HF-induced splitting of the Si–N bond in a water-solvated silicon nitride cluster (Si(NH2)2(OH)-NHSiH3), microsolvated by 2 extra waters, 1 mol/L etchant, associative route by ωB97M-V/C-PCM//B3LYP-D4 (remark: this method missed its lab check) => ΔG_IM4 relative to the sum of the isolated reactants (adduct, T = 25 °C) -55.5 kJ/mol, relative Gibbs energy of intermediate 5 (adduct, 25 °C, separated reactants = 0) 3.7 kJ/mol, free energy of the sixth TS referenced to infinitely separated reactants (H transfer) at 25 °C 0.0 kJ/mol, Gibbs energy at 25 °C of the sixth reaction intermediate (adduct) minus that of the separated reactants -17.3 kJ/mol, Gibbs free energy of TS7 relative to separated reactants (Si–N cleavage, 25 °C) -9.6 kJ/mol, ΔGPC relative to isolated reactants (T = 25 °C) -68.0 kJ/mol
cleavage of the Ge-O bond in GeF3-OSi(OH)3 (a model cluster for Ge silicate) by aqueous H3PO4, microsolvated by 3 extra waters, 1 mol/L etchant, associative route by ωB97M-V/C-PCM//B3LYP-D4 (remark: this method missed its lab check) => ΔG_IM4 relative to the sum of the isolated reactants (adduct, T = 25 °C) -36.2 kJ/mol, relative Gibbs energy of intermediate 5 (adduct, 25 °C, separated reactants = 0) -37.6 kJ/mol, G(TS6, Ge-O breaking) − G(separated reactants) at 25 °C 5.5 kJ/mol, ΔGPC relative to isolated reactants (T = 25 °C) -9.9 kJ/mol
H2O2-mediated cleavage of the Ge–N bond in aqueous solution (O–O bond preserved, oxidised germanium nitride surface modelled as a GeF3-NH2 cluster), microsolvated by 3 extra waters, 1 mol/L etchant, associative route by r²SCAN-D4/SMD//B3LYP-D4 (remark: this method missed its lab check) => ΔG_IM4 relative to the sum of the isolated reactants (adduct, T = 25 °C) -81.3 kJ/mol, Gibbs free energy of the 5th TS referenced to reactants at infinite separation, Ge–N bond cleavage and H transfer, T = 25 °C -3.8 kJ/mol, ΔGPC relative to isolated reactants (T = 25 °C) -78.0 kJ/mol